{"formula": "La3AgSn3", "sg": "Cmcm, no. 63", "xc": "r2SCAN, with the LDA for the positron", "defect-free positron lifetime τ_bulk [ps]": 209.7}
{"formula": "Ta3N5", "sg": "Cmcm", "case": "vacancy: N3", "xc": "r2SCAN, with the LDA for the positron", "defect-free positron lifetime τ_bulk [ps]": 199, "share of the positron within 2 Å of the missing N3 [%]": 2}
{"formula": "L10 manganese aluminum", "xc": "r2SCAN, with the LDA for the positron", "defect-free positron lifetime τ_bulk [ps]": 125}
{"formula": "manganese aluminate spinel", "xc": "r2SCAN, with the LDA for the positron", "defect-free positron lifetime τ_bulk [ps]": 147}
{"formula": "Fe5B6", "sg": "Cmmm, no. 65", "xc": "r2SCAN, with the LDA for the positron", "defect-free positron lifetime τ_bulk [ps]": 93.7}
{"formula": "Ag2Zn2F7", "sg": "Fd-3m", "xc": "r2SCAN, with the LDA for the positron", "defect-free positron lifetime τ_bulk [ps]": 162.2}
{"formula": "Zr2Ta3Ge4", "sg": "P2_1/c, no. 14", "xc": "r2SCAN, with the LDA for the positron", "defect-free positron lifetime τ_bulk [ps]": 139}
{"formula": "pyrochlore Y2V2O7", "xc": "r2SCAN, with the LDA for the positron", "defect-free positron lifetime τ_bulk [ps]": 140.1}